First-principles data

crystal  space group  theory  result
Al<sub>2</sub>GaIn<sub>2</sub>P<sub>3</sub>S<sub>3</sub>  Pmm2  DFT-r2SCAN  density 3.532 g/cm³; mean distance to the nearest neighbour 2.335 Å; lattice constant a 3.909 Å; lattice constant b 11.91 Å; lattice constant c 5.479 Å; mean distance from Ga to its 4 nearest neighbours 2.369 Å
Ag<sub>2</sub>Ba<sub>2</sub>InS<sub>2</sub>Se<sub>4</sub>Y  C2/m  DFT-HSE06  density 5.783 g/cm³; mean distance to the nearest neighbour 2.716 Å; lattice constant a 13.88 Å; lattice constant b 4.199 Å; lattice constant c 10.59 Å; β of the conventional cell 90.63 °
Au4InSb3O8  R-3m  DFT-r2SCAN  density 8.754 g/cm³; mean distance to the nearest neighbour 2.091 Å; lattice constant a 7.061 Å; lattice constant c 18.40 Å; mean distance from In to its 6 nearest neighbours 2.198 Å; mean distance from Sb to its 6 nearest neighbours 2.317 Å
HfZr2SSe3Te2  Cm  r2SCAN+D3(BJ)  density 6.049 g/cm³; mean distance to the nearest neighbour 2.676 Å; lattice constant a 14.26 Å; lattice constant b 3.823 Å; lattice constant c 9.338 Å; β of the conventional cell 107.3 °
Sc4Se3STe2  Cm  r2SCAN+rVV10  density 4.650 g/cm³; mean distance to the nearest neighbour 2.714 Å; lattice constant a 19.32 Å; lattice constant b 3.889 Å; lattice constant c 6.739 Å; β of the conventional cell 96.66 °
LaLu<sub>4</sub>O<sub>12</sub>Y<sub>3</sub>  Pm  DFT-PBEsol  density 7.944 g/cm³; mean distance to the nearest neighbour 2.195 Å; lattice constant a 5.609 Å; lattice constant b 8.235 Å; lattice constant c 5.872 Å; β of the conventional cell 90.00 °
Mo2Se3S  P-1  r2SCAN+D3(BJ)  density 6.131 g/cm³; mean distance to the nearest neighbour 2.498 Å; lattice constant a 6.517 Å; lattice constant b 6.681 Å; lattice constant c 7.334 Å; mean distance from S to its 3 nearest neighbours 2.492 Å
AlAsGa<sub>2</sub>InP<sub>3</sub>  Cm  DFT-HSE06  density 4.195 g/cm³; mean distance to the nearest neighbour 2.411 Å; lattice constant a 7.940 Å; lattice constant b 7.950 Å; lattice constant c 5.633 Å; β of the conventional cell 90.11 °
Co<sub>4</sub>Fe<sub>4</sub>GeSi<sub>3</sub>  Pm  DFT-r2SCAN  density 7.542 g/cm³; mean distance to the nearest neighbour 2.352 Å; lattice constant a 4.908 Å; lattice constant b 3.854 Å; lattice constant c 7.170 Å; β of the conventional cell 90.70 °
Ca2La2InSnGe4  P2/m  DFT-r2SCAN  density 5.748 g/cm³; mean distance to the nearest neighbour 2.853 Å; lattice constant a 7.486 Å; lattice constant b 4.458 Å; lattice constant c 7.641 Å; β of the conventional cell 92.27 °
Al<sub>6</sub>CoCu<sub>2</sub>Ru<sub>3</sub>  I4mm  DFT-r2SCAN  density 7.013 g/cm³; mean distance to the nearest neighbour 2.527 Å; lattice constant a 4.240 Å; lattice constant c 17.15 Å; mean distance from Ru to its 14 nearest neighbours 2.724 Å; mean distance from Co to its 14 nearest neighbours 2.717 Å
HgMg2SeSTe  Cm, monoclinic  DFT-HSE06  density 4.817 g/cm³; mean distance to the nearest neighbour 2.578 Å; lattice constant a 7.447 Å; lattice constant b 12.89 Å; lattice constant c 10.51 Å; β of the conventional cell 90.03 °